{"compound": "rhombohedral AlYSc₂O₆", "space_group": "R3, #146", "method": "LAK", "calculated smallest valence-to-conduction band gap at the same k-point [eV]": 5.142}
{"compound": "antimony triselenide (Sb₂Se₃)", "system": "freestanding sheet", "method": "HSE", "calculated smallest valence-to-conduction band gap at the same k-point [eV]": 1.208}
{"compound": "orthorhombic SnGe₂SiO₈", "space_group": "Pmmm, #47", "system": "ε_[010] = -2%, uniaxial", "method": "HSE06@PBE", "calculated smallest valence-to-conduction band gap at the same k-point [eV]": 3.109}
{"compound": "orthorhombic NbBiPb₂O₆", "space_group": "Amm2, #38", "method": "r²SCAN", "calculated smallest valence-to-conduction band gap at the same k-point [eV]": 2.210}